Simulation summary

Calculations on Ba<sub>2</sub>CuAu<sub>3</sub>As<sub>4</sub> [P-4m2, tetragonal] with r2SCAN yield an average Bader volume of Ba of 25.2 Å3, an average Bader volume of Cu of 15.9 Å3, an average Bader volume of Au of 23.5 Å3 and an average Bader volume of As of 22.1 Å3.
Calculations on BaSr<sub>2</sub>GaO<sub>4</sub>F [I4/mcm, tetragonal] with r²SCAN with spin–orbit coupling yield a spin splitting of the valence band of 0.00 meV, a VB spin-splitting coefficient α of 0.00 eV Å, a magnitude of the conduction-band spin splitting of 0.00 meV and a spin-splitting coefficient α for conduction electrons of 0.00 eV Å.
Calculations on YAuGe [P6<sub>3</sub>mc, hexagonal] with r2SCAN yield a first-neighbor distance r(Au–Ge) of 2.61 angstrom and a first-neighbor distance r(Y–Ge) of 2.99 angstrom.
With r2SCAN, we obtain for YZr<sub>3</sub>Al<sub>8</sub> [P3m1, trigonal] a lightness in the CIE L*a*b* color space of 79, a CIELAB a* of 0.00, a CIE 1976 b* coordinate of 1 and a C*<sub>ab</sub> of 1.
With r2SCAN, we obtain for Pb<sub>2</sub>O<sub>3</sub> [R-3, rhombohedral] a B/G ratio of 1.79, a longitudinal speed of sound of 2.65 km s⁻¹, a transverse speed of sound of 1.50 km s⁻¹, a Debye sound velocity v<sub>D</sub> of 1.67 km s⁻¹, a θ<sub>D</sub> of 190 K and a minimum lattice thermal conductivity of 0.46 W/m·K.
Calculations on TaRhPt<sub>4</sub> [C2/m, monoclinic] with r2SCAN yield a plasma frequency of 4.49 eV, a Fermi-surface rms average of v<sub>F</sub> of 3.89 ×10⁵ m/s, a figure of merit ρ<sub>0λ</sub> of 10.4 ×10⁻¹⁶ Ω m², a minimum plasma frequency of 4.28 eV, a ħω_p (max) of 4.71 eV and a resistivity–mean free path product along the best axis of 9.43 ×10⁻¹⁶ Ω m².
Calculations on GdRu<sub>2</sub> [P6<sub>3</sub>/mmc, hexagonal] with r2SCAN yield a magnetization M of 2.1 μB/atom. When it is measured, the saturation moment per atom is 2.1 μB (MgZn2 type, 0 K).
Calculations on PbMnInBr<sub>5</sub> [C2/c, monoclinic] with r²SCAN+U+rVV10 yield a first-neighbor distance r(Mn–Br) of 2.51 angstrom, a first-neighbor distance r(Pb–Br) of 2.93 angstrom and a first-neighbor distance r(In–Br) of 3.09 angstrom.
Calculations on NdNiGa4 [Cmcm] with r2SCAN yield an electric field gradient (EFG) V<sub>zz</sub> at nickel nuclei of -1.60 ×10²¹ V/m², an EFG asymmetry (Ni) of 0.13, an unsigned quadrupole coupling constant (QCC) of Ni of 6.25 MHz and a Ni NQR frequency ν<sub>NQR</sub> (highest line) of 3.13 MHz.
With r2SCAN, we obtain for AgBiPdS<sub>3</sub> [P2<sub>1</sub>2<sub>1</sub>2<sub>1</sub>, orthorhombic] an electron effective mass along the c axis of 0.81 mₑ, an electron effective mass m<sub>e</sub>* along the b direction of 0.89 mₑ and an effective mass of electrons along the crystallographic a axis of 1.3 mₑ.
With r2SCAN, we obtain for CrPdAl<sub>2</sub> [P4/mmm, tetragonal] a g(E<sub>F</sub>) of 0.28 per eV per atom.
With r2SCAN, we obtain for Zr<sub>3</sub>Mn<sub>2</sub>Pt [P4/mmm, tetragonal] a g(E<sub>F</sub>) of 1.00 per eV per atom.
With r²SCAN+U, we obtain for Cs<sub>2</sub>BaPu<sub>2</sub>O<sub>7</sub> [I4/mmm, tetragonal] an average Bader volume of Cs of 34.2 Å3, an average Bader volume of Ba of 23.1 Å3, an average Bader volume of Pu of 14.7 Å3 and an average Bader volume of O of 15.0 Å3.
With r2SCAN, we obtain for Y6Pt5Cu [Immm] a lightness in the CIE L*a*b* color space of 73, a CIELAB a* of 1, a CIE 1976 b* coordinate of 15 and a C*<sub>ab</sub> of 15.
With r2SCAN, we obtain for Th<sub>2</sub>Ag [I4/mcm, tetragonal] a shortest Ag–Ag distance of 2.90 angstrom and a first-neighbor distance r(Th–Ag) of 3.23 angstrom.
With r²SCAN+U shifted to the HSE06 gap, we obtain for Ca<sub>2</sub>CoPoO<sub>6</sub> [P2<sub>1</sub>/c, monoclinic] a n(589 nm) at 7° from the a axis of 2.66, a refractive index at 589 nm for light polarized at 13° to b of 2.70 and a n (λ = 589 nm, E at 43° to c) of 2.73.
With r²SCAN with spin–orbit coupling, we obtain for C<sub>4</sub>H<sub>2</sub>N<sub>4</sub>S<sub>4</sub> [C2/c, monoclinic] a spin splitting of the valence band of 0.00 meV, a VB spin-splitting coefficient α of 0.00 eV Å, a magnitude of the conduction-band spin splitting of 0.00 meV and a spin-splitting coefficient α for conduction electrons of 0.00 eV Å.
Calculations on LiUVO<sub>6</sub> [P-1, triclinic] with r2SCAN yield a 2p orbital population per O atom (occupied states) of 4.6 and an occupied O 2p band center relative to the valence band maximum of -2.22 eV.
Calculations on ThPoS [Pnma, orthorhombic] with r²SCAN+rVV10 yield a formation energy of -1.8 eV per atom.
Calculations on Ag<sub>2</sub>Co<sub>2</sub>F<sub>7</sub> [I4<sub>1</sub>/amd, tetragonal] with r²SCAN+U yield a formation energy of -1.9 eV per atom.
Calculations on VMnFeGe [F-43m] with r2SCAN yield a reflectance (λ = 450 nm) of 69 %, a reflectance (λ = 550 nm) of 62 %, a reflectance (λ = 633 nm) of 67 % and a reflectance (λ = 650 nm) of 66 %.
Calculations on Li<sub>4</sub>Fe<sub>2</sub>WTeO<sub>12</sub> [P1, triclinic] with HSE06 yield a largest sphere-integrated Fe moment magnitude of 3.32 μ_B and a largest sphere-integrated O moment magnitude of 0.15 μ_B.
With r²SCAN+rVV10 shifted to the HSE06 gap, we obtain for C<sub>15</sub>H<sub>20</sub>N<sub>2</sub>O [Cc, monoclinic] a refractive index at 589 nm for light polarized along b of 1.67, a RI at 589 nm (close to the ab-plane normal) of 1.78 and a n(589 nm) at 4° from the a axis of 1.85.
Calculations on Sn<sub>4</sub>As<sub>6</sub>P [Cc, monoclinic] with r²SCAN+rVV10 yield a cell volume per atom of 26 A^3/atom.